Mg2MnP2O8 in P2_1/c, no. 14 was studied in r²SCAN+U, where its root-mean-square displacement of phosphorus atoms along a at 298 K equals 0.069 Å, its rms displacement of P along the b axis at 298 K equals 0.070 Å, its rms thermal displacement of P atoms parallel to c at 298 K equals 0.074 Å, its root-mean-square displacement of oxygen atoms along a at 298 K equals 0.093 Å, its rms displacement of O along the b axis at 298 K equals 0.088 Å and its rms thermal displacement of O atoms parallel to c at 298 K equals 0.093 Å.
Within r²SCAN+rVV10, GaBa2GeN in P2_1/m, no. 11 is found to have a root-mean-square displacement of barium atoms along a at 298 K of 0.101 Å, an rms displacement of Ba along the b axis at 298 K of 0.104 Å, an rms thermal displacement of Ba atoms parallel to c at 298 K of 0.102 Å, a root-mean-square displacement of gallium atoms along a at 298 K of 0.090 Å, an rms displacement of Ga along the b axis at 298 K of 0.093 Å and an rms thermal displacement of Ga atoms parallel to c at 298 K of 0.110 Å.
Within r²SCAN, Al9NiCa in P6_3/mmc, no. 194 is found to have an rms thermal displacement of Ca atoms parallel to c at 298 K of 0.105 Å, an rms displacement of Ca perpendicular to c at 298 K of 0.155 Å, an rms thermal displacement of Ni atoms parallel to c at 298 K of 0.067 Å, an rms displacement of Ni perpendicular to c at 298 K of 0.086 Å, an rms thermal displacement of Al atoms parallel to c at 298 K of 0.089 Å and an rms displacement of Al perpendicular to c at 298 K of 0.095 Å.
Within r²SCAN, Ag2La2O2SeS in P4mm, no. 99 is found to have an rms thermal displacement of Se atoms parallel to c at 298 K of 0.095 Å, an rms displacement of Se perpendicular to c at 298 K of 0.099 Å, an rms thermal displacement of S atoms parallel to c at 298 K of 0.097 Å and an rms displacement of S perpendicular to c at 298 K of 0.104 Å.